Computed values

orthorhombic CuPtY2 in Pmc2_1, #26 by DFT-r2SCAN → resistivity times mean free path along worst axis 24.4 ×10⁻¹⁶ Ω m²
trigonal CGa2NTi4 in P-3m1, #164 by DFT-r2SCAN → resistivity times mean free path along worst axis 27.0 ×10⁻¹⁶ Ω m²